First-principles data

formula	case	functional	remark	result
fluorinated m-HfO2(-111), F areal density 18.3 × 10¹⁴ cm⁻²	etch step *HfF4 + HF(g) → *HfF4-F + H (on 1 O) (HF splitting its H-F bond), at a site where one Hf atom starts bonded to O at 1.96, O at 1.98, O at 2.22, F at 2.01, F at 2.05, F at 2.14, F at 2.34 Å, 1.31 nm² cell	rev-vdW-DF2//r²SCAN+rVV10	not checked against measurements; an adsorbed atom ends beneath the surface; other bonds change too; the surface is metastable, as it has a lower form	ΔE of the same dissociation (separated reactants → most stable product found, not necessarily bonded as written) -0.17 eV
adsorbate-free rutile GeO2(110)	etch step *GeBr2 + HBr(g) → *GeBr2-Br + H (on 1 O) (HBr splitting its H-Br bond; once the site has reacted with 2 HBr), 1.07 nm² cell	r²SCAN+rVV10	not checked against measurements; an adsorbed atom ends beneath the surface; other bonds change too; sensitive to the slab's thickness	energy of the same dissociation from the separated reactants to its lowest product found, which may be bonded otherwise than in the equation -1.32 eV
pristine (10-10) facet of β-phase Si3N4	etch step HF(g) → F (on 1 Si) + H (on 1 N), with the surface's N-Si parted (HF splitting its H-F bond, starting over Si and N), 1.32 nm² cell	HSE06-D3(BJ)//r²SCAN+rVV10	not checked against measurements; other bonds change too	energy of the same dissociation from the separated reactants to its lowest product found, which may be bonded otherwise than in the equation -4.68 eV
bare (110) facet of In0.5Ga0.5As	etch step *InCl2 + Cl2(g) → *InCl2-Cl + Cl (on 1 As and 1 In), where Cl is shared with In (Cl2 splitting its Cl-Cl bond; once the site has reacted with 2 Cl2), 1.46 nm² cell	RPBE//r²SCAN+rVV10	not checked against measurements; the alloy is an ordered stand-in	ΔE of the same dissociation (separated reactants → most stable product found, not necessarily bonded as written) -1.83 eV